At the TASK on r2SCAN+rVV10 geometries level, γ-InSe (R3m) doped with Zn on 6.25% of the In sites (1.1×10²¹ cm⁻³) (bulk van der Waals crystal, ordered neutral dopants on the site next to 3 Se and 1 In in the layer's lower half along z, lattice fixed at undoped-host r2SCAN+rVV10 values, 3m site, without spin-orbit coupling) (remark: not checked against measurements; another form is close in energy, and other methods may prefer it) shows a zinc character of the conduction band edge of 0.8 % and a conduction band edge spin splitting (minority minus majority) of 0.005 eV.